Simulation summary

the reaction CH3CH2I* → CH3CHI* + H* on Ir(111) precovered with 7.8 Cl per nm² (1.03 nm² cell) was studied in RPBE//rev-vdW-DF2 (remark: the barrier may be too high, as the path starts above the reactants' lowest state; the layer rearranges into a higher form than its reference, and a lower one may exist; the search may have missed a lower arrangement of the layer; the reactant is unbound in this method, so this means little), where its activation barrier from the adsorbed reactant equals 2.05 eV.

the reaction NiCp(NO)* → Ni(cyclo[CCHCHCHCH])(NO)* + H* on Al/Ni-terminated NiAl(110) precovered with 3.0 (Cp) per nm² (simulation cell of 1.64 nm² in the surface plane) was studied in r2SCAN+rVV10//rev-vdW-DF2 (remark: the same calculation in rev-vdW-DF2 missed its lab check on clean surfaces' barriers), where its activation barrier from the adsorbed reactant equals 1.90 eV.

Within optB88-vdW//rev-vdW-DF2, the reaction Mo((CH3)3CN)2* → Mo(CH3C(CH2)(CH3)N)((CH3)3CN)* + H* on Si-terminated Mo5Si3(110) (remark: the same calculation in rev-vdW-DF2 missed its lab check) is found to have an activation barrier from the adsorbed reactant of 1.55 eV.

Within RPBE//rev-vdW-DF2, HfNF<sub>2</sub>* → HfNF* + F* on Hf/N-terminated HfN(100) is found to have an activation barrier from the adsorbed reactant of 1.12 eV.

the elementary step CHNH* + * → HCN* + H* on Ni<sub>2</sub>Al<sub>3</sub>(10-11) with Al termination was studied in RPBE//rev-vdW-DF2, where its activation barrier from the adsorbed reactant equals 1.86 eV.

Within optB88-vdW//rev-vdW-DF2, the reaction NHN* → NH* + N* on Pt(111) (remark: the same calculation in rev-vdW-DF2 missed its lab check) is found to have an activation barrier from the adsorbed reactant of 1.87 eV.

the reaction MoH2Cp2* → MoHCp2* + H* on Mo(110) precovered with 4.6 NH per nm² (simulation cell of 1.75 nm² in the surface plane) was studied in RPBE//rev-vdW-DF2 (remark: an adsorbate's ring lies on the surface, and has nearly left its metal), where its activation barrier from the adsorbed reactant equals 0.14 eV.

the decomposition SiFN(CH<sub>3</sub>)<sub>2</sub>* → N(CH<sub>3</sub>)<sub>2</sub>* + SiF* on Si/Ti-terminated C54-structured TiSi<sub>2</sub>(131) (axes a < b < c) was studied in r2SCAN+rVV10//rev-vdW-DF2 (remark: the same calculation in rev-vdW-DF2 missed its lab check; the top lies below the separated reactants or products), where its activation barrier from the adsorbed reactant equals 0.45 eV.

Within optB88-vdW//rev-vdW-DF2, cleavage of a bond to H in SiHN(CH<sub>2</sub>CH(CH<sub>3</sub>)(O))(CH<sub>3</sub>)<sub>2</sub>* forming SiN(CH<sub>2</sub>CH(CH<sub>3</sub>)(O))(CH<sub>3</sub>)<sub>2</sub>* and H* on nickel (111) (remark: the same calculation in rev-vdW-DF2 missed its lab check) is found to have an activation barrier from the adsorbed reactant of 0.37 eV.

the reaction HfCp2Cl* → HfCp2* + Cl* on Si-terminated HfSi(210) (axes b < c < a) was studied in rev-vdW-DF2 (remark: this method missed its lab check; the top lies below the separated reactants or products), where its activation barrier from the adsorbed reactant equals 0.68 eV.

Within r2SCAN+rVV10//rev-vdW-DF2, the SiI-elimination step cyclo[CH(SiI)CHCHCHCH]* → (Cp)* + SiI* on a Ni/Si-terminated NiSi(010) slab (cell axes ordered b < a < c) (remark: the same calculation in rev-vdW-DF2 missed its lab check) is found to have an activation barrier from the adsorbed reactant of 0.82 eV.

the reaction H2O* → OH* + H* on Ru(0001) precovered with 3.1 Me-amd per nm² (1.59 nm² cell, Me-amd: N,N'-dimethylacetamidinate) was studied in r2SCAN+rVV10//rev-vdW-DF2 (remark: the same calculation in rev-vdW-DF2 missed its lab check on clean surfaces' barriers), where its activation barrier from the adsorbed reactant equals 0.47 eV and its reverse activation barrier from the separately adsorbed products equals 1.23 eV.

Within RPBE//rev-vdW-DF2, CH<sub>3</sub>O* → CH<sub>3</sub>* + O* on Al/Ru-terminated RuAl(110) is found to have an activation barrier from the adsorbed reactant of 1.22 eV.

the surface reaction (CH3)2NNH2_ads → CH3N(CH2)NH2_ads + H_ads on Rh(111) with 3.0 × 10¹⁴ cm⁻² of preadsorbed CH2CHCH2 (slab cell with a surface area of 1.01 nm²) was studied in r2SCAN+rVV10//rev-vdW-DF2 (remark: the same calculation in rev-vdW-DF2 missed its lab check on clean surfaces' barriers; the barrier may be too high, as the path starts above the reactants' lowest state; the layer rearranges into a higher form than its reference, and a lower one may exist; the slab's lower magnetic state isn't used), where its activation barrier from the adsorbed reactant equals 1.03 eV and its energy of the transition state less that on the clean surface, both relative to the gas equals 1.11 eV.

Within r2SCAN+rVV10//rev-vdW-DF2, the reaction TiCpCl3* → TiCl3* + (Cp)* on Si/Ti-terminated Ti5Si3(0001) (remark: the same calculation in rev-vdW-DF2 missed its lab check; run without spin, with rev-vdW-DF2's change with spin added; the program warned about an electronic state; it probably has a faster way to split; the saddle is mainly another motion than the bond's breaking) is found to have an activation barrier from the adsorbed reactant of 1.42 eV and an energy of the transition state relative to the gas-phase reactant of -1.28 eV.

Within RPBE//rev-vdW-DF2, the cleavage of CF<sub>2</sub>C(O)CHC(CF)O* into CC(O)CHC(CF<sub>2</sub>)O* and F* on Al/Cu-terminated η2-CuAl(001) (setting with b shortest and a longest) is found to have an activation barrier from the adsorbed reactant of 0.37 eV.

Within optB88-vdW//rev-vdW-DF2, scission of surface-bound CH<sub>3</sub>CH into surface-bound CH<sub>3</sub> and CH on the Co/Si termination of CoSi<sub>2</sub>(110) (remark: the same calculation in rev-vdW-DF2 missed its lab check) is found to have an activation barrier from the adsorbed reactant of 1.98 eV.

the reaction CHCCHCC* → CHCC* + CHC* on Al/Ir-terminated IrAl(110) precovered with 15.6 Al per nm² (1.02 nm² cell) was studied in rev-vdW-DF2 (remark: this method missed its lab check on clean surfaces' barriers; the surface itself rearranges; the barrier may be too high, as the path starts above the reactants' lowest state), where its activation barrier from the adsorbed reactant equals 1.67 eV.

Within RPBE//rev-vdW-DF2, the reaction Rh(CH2CHCH2)(CO)2* → Rh(CH2CHCH)(CO)2* + H* on Al/Rh-terminated RhAl(110) precovered with 5.9 CH3 per nm² (1.01 nm² cell) (remark: the barrier may be too high, as the path starts above the reactants' lowest state; the layer rearranges into a higher form than its reference, and a lower one may exist; the reactant is unbound in this method, so this means little) is found to have an activation barrier from the adsorbed reactant of 1.83 eV.

Within rev-vdW-DF2, the transfer of one hydrogen atom from SiH<sub>3</sub>N(CH<sub>3</sub>)<sub>2</sub>* to the surface, leaving SiH<sub>2</sub>N(CH<sub>3</sub>)<sub>2</sub>*, on Cl-modified CoSi(100) (Co/Si-terminated, 8.5 preadsorbed Cl/nm²) (simulation cell of 1.17 nm² in the surface plane) (remark: this method missed its lab check on clean surfaces' barriers; the surface itself rearranges; the layer rearranges into a higher form than its reference, and a lower one may exist) is found to have an activation barrier from the adsorbed reactant of 0.70 eV.

Within RPBE//rev-vdW-DF2, the reaction C2H2* → 2 CH* on Al-terminated θ-CuAl2(001) precovered with 5.5 N per nm² (simulation cell of 1.46 nm² in the surface plane) (remark: the surface itself rearranges; the layer rearranges into a higher form than its reference, and a lower one may exist; an adsorbed state may be short-lived; the barrier may be too high, as the path starts above the reactants' lowest state) is found to have an activation barrier from the adsorbed reactant of 1.14 eV.

Within optB88-vdW//rev-vdW-DF2, the reaction Al(CH3)2Cl* → Al(CH3)2* + Cl* on Al-terminated Al3Ta(110) precovered with 7.2 Br per nm² (1.4 nm² cell) (remark: the same calculation in rev-vdW-DF2 missed its lab check on clean surfaces' barriers; the surface itself rearranges; the layer rearranges into a lower form than its reference; the layer has a lower arrangement that the search missed; counts from the reactant's rearranged layer; may include a further rebuilding of the surface) is found to have an activation barrier from the adsorbed reactant of 0.60 eV.

the reaction Al(CH<sub>3</sub>CH(CH<sub>2</sub>)CH<sub>3</sub>)F<sub>2</sub>* → AlF<sub>2</sub>* + CH<sub>3</sub>CH(CH<sub>2</sub>)CH<sub>3</sub>* on Al-terminated D023-ZrAl<sub>3</sub>(110) was studied in r2SCAN+rVV10//rev-vdW-DF2 (remark: the same calculation in rev-vdW-DF2 missed its lab check; the top lies below the separated reactants or products), where its activation barrier from the adsorbed reactant equals 0.58 eV and its energy of the transition state relative to the gas-phase reactant equals -1.83 eV.

Within rev-vdW-DF2, the reaction TiCp2(NH)* → TiCp2* + NH* on N/Ti-terminated TiN(100) (remark: this method missed its lab check) is found to have an activation barrier from the adsorbed reactant of 2.48 eV.

the reaction Al(CH3)3* → Al(CH3)2* + CH3* on Al-terminated γ-TiAl(110) precovered with 17.5 F per nm² (simulation cell of 1.37 nm² in the surface plane) was studied in RPBE//rev-vdW-DF2 (remark: the surface itself rearranges; an adsorbed state may be short-lived; the layer has a lower arrangement that the search missed; the barrier may be too high, as the path starts above the reactants' lowest state; the search may have missed a lower arrangement of the layer; may include a further rebuilding of the surface), where its activation barrier from the adsorbed reactant equals 0.96 eV.

Within r2SCAN+rVV10//rev-vdW-DF2, the reaction H2* → 2 H* on Si-terminated PtSi(011) (axes b < a < c) precovered with 12.7 Pt per nm² (simulation cell of 1.58 nm² in the surface plane) (remark: the same calculation in rev-vdW-DF2 missed its lab check on clean surfaces' barriers; the surface itself rearranges; the layer rearranges into a lower form than its reference; it may split as it lands; the layer has a lower arrangement that the search missed; counts from the reactant's rearranged layer; the layer is metastable) is found to have an activation barrier from the adsorbed reactant of 0.00 eV.

the reaction Ta(CH3O)2(NH2)* → Ta(CH3O)(NH2)* + CH3O* on N-terminated ε-TaN(10-11) was studied in optB88-vdW//rev-vdW-DF2 (remark: the same calculation in rev-vdW-DF2 missed its lab check), where its activation barrier from the adsorbed reactant equals 0.52 eV.

Within optB88-vdW//rev-vdW-DF2, SiH<sub>2</sub>OH(ads) → SiH<sub>2</sub>(ads) + OH(ads) on Mo/Si-terminated t-MoSi<sub>2</sub>(110) (remark: the same calculation in rev-vdW-DF2 missed its lab check) is found to have an activation barrier from the adsorbed reactant of 0.67 eV.

Within rev-vdW-DF2, SiH<sub>3</sub>Cl* dissociation into SiH<sub>2</sub>Cl* and H* on Si-terminated Mo<sub>3</sub>Si(110) with 5.9 preadsorbed I atoms per nm² (simulation cell of 1.35 nm² in the surface plane) (remark: this method missed its lab check on clean surfaces' barriers; the layer rearranges into a higher form than its reference, and a lower one may exist; getting through the layer probably has a higher barrier) is found to have an activation barrier from the adsorbed reactant of 0.71 eV, a reverse activation barrier from the separately adsorbed products of 0.16 eV and an energy of the transition state relative to the gas-phase reactant of 0.49 eV.